Simulation summary

Mn2Fe4Ni in Imm2 / GGA-PBEsol (remark: doubtful: it relaxed to a cell whose proportions differ from the given one's by over 8%) / net magnetic moment 0.5 μB/atom
Ta2Se in P4/nmm, atomically thin sheet, 3L / HSE06+D3(BJ) / density of states within about 0.2 eV of the Fermi level 0.543 states/eV per atom
HgPH3 in P21/m, atomically thin sheet, layer number N = 1 / HISS+SOC / theoretical smallest direct gap 3.199 eV
(001) Zn2ZrGe2 surface in Cmcm, 5.7-Å-thick slab / GGA-PBEsol / surface energy 1.5 J/m2
MgCd2Zn2Se5 in R3m, neutral vacancy on the Cd sublattice (V_{Cd}) (site 1 of 2), simulation box of 40 atoms / HSE06 (remark: doubtful: the run may have ended in a false, metastable or unconverged electronic or spin state) / theoretical widest gap near the Fermi level 1.907 eV / theoretical gap between filled and empty levels 0.000 eV
(311) Ni3Si surface in Pm-3m, 5.2-Å-thick slab / HSE06 / density of states within about 0.2 eV of the Fermi level 0.328 states/eV per atom
(100) NaAg2Cl3 surface in I4/mmm, 7.8-Å-thick slab / HISS / ionization energy 6.9 eV
Y8C3NS4 in R-3m, neutral vacancy on the S sublattice (V_{S}) (site 1 of 2), 32 atoms per supercell, pure elements as reference / r²SCAN+SOC / formation energy 5.2 eV
(110) CaScZnGa surface in F-43m, 9.7-Å-thick slab / r²SCAN / work function 3.2 eV
Ti2MoAl5 in P4/mmm, neutral Ti on the Al site (Ti_{Al}) (next to 8 Al and 4 Mo), simulation box of 32 atoms / rev-vdW-DF2 / density of states within about 0.4 eV of the Fermi level 0.700 states/eV per atom
Mg3IrZn8 in Cm, neutral vacancy on the Zn sublattice (V_{Zn}) (site 2 of 4), 36 atoms per supercell, pure elements as reference / r²SCAN / formation energy 0.8 eV
B2 RuAl in Pm-3m, Sb atom occupying an Al lattice site (Sb_{Al}), with 25% antimony / GGA-PBEsol / density of states within about 0.4 eV of the Fermi level 0.473 states/eV per atom
La5FeAg2, (010)-oriented slab, roughly 12 angstroms thick, using the ordered phase's crystallographic axes, outermost lanthanum atoms replaced by cerium / GGA-PBEsol (remark: doubtful) / distance from a replaced site to the nearest atom of the rest of the film 2.094 Å
InGa2NAs2 in Imm2, Si substituting for Ga (next to 4 As), 10% Si / GGA-PBEsol / density of states within about 0.4 eV of the Fermi level 0.132 states/eV per atom
K2PdSSe in Cm / HSE06 / theoretical band gap 2.0 eV
Sc4SbTe3 in C2/m, Se atom occupying a Te lattice site (Se_{Te}) (site 1 of 2), 1 out of 18 / GGA-PBEsol / density of states within about 0.4 eV of the Fermi level 0.661 states/eV per atom
HfZr4C5 in I4/mmm / PET-OMat-S (machine-learned potential) / lowest optical phonon at the zone centre (negative if imaginary) 102.5 cm⁻¹
InSe2, atomically thin sheet / r²SCAN+D3(BJ)-ATM / electron affinity 5.0 eV
PtNiF2 in R-3m, neutral F self-interstitial (F_{i}), 36 atoms per supercell, pure elements as reference / r²SCAN (remark: doubtful) / formation energy -1.9 eV
NiAl2O4 in I41/amd, Mo atom occupying an Al lattice site (Mo_{Al}), 1 out of 8 / r²SCAN (remark: doubtful) / density of states within about 0.4 eV of the Fermi level 0.023 states/eV per atom / spin polarisation near the Fermi level -100 % / net spin moment of the cell 5 μB / largest spin moment on one atom 1.714 μB
KNa2Ag3P2 in R-3m, neutral vacancy on the Na sublattice (V_{Na}), 32 atoms per supercell, pure elements as reference / GGA-PBEsol / formation energy 1.7 eV
(100) Pd7Au5 surface in C2/m, 6.4-Å-thick slab / EAM (force field) / surface energy 1.3 J/m2
Ti8C3N2 in C2/m, (110) surface, 5.1 Å film / r²SCAN / density of states within about 0.2 eV of the Fermi level 1.003 states/eV per atom
Mg2YPt9 in P4/mmm, Ag atom occupying a Mg lattice site (Ag_{Mg}), 1 out of 4 / r²SCAN+SOC / substitution energy 2.6 eV